Computed values

InAu2Sb [Pm]; GGA-PBEsol; electronic DOS in a window of about ±0.2 eV centered on the Fermi energy 0.402 states/eV per atom; average band velocity magnitude at EF 9.141 10⁵ m/s
LaAgZnIn [F4̄3m, #216]; WC; electronic DOS in a window of about ±0.2 eV centered on the Fermi energy 0.411 states/eV per atom; average band velocity magnitude at EF 7.620 10⁵ m/s
ScLiZnAl [F4̄3m, #216]; SCAN; electronic DOS in a window of about ±0.2 eV centered on the Fermi energy 0.365 states/eV per atom; average band velocity magnitude at EF 6.067 10⁵ m/s
cubic perovskite BaNbO₃ [Pm3̄m, #221]; DFT-LDA; electronic DOS in a window of about ±0.2 eV centered on the Fermi energy 0.232 states/eV per atom